Computed values

r²SCAN+D3(BJ)-ATM run on V5S4 in I4/m finished: electronic DOS in a window of about ±0.2 eV centered on the Fermi energy = 0.593 states/eV per atom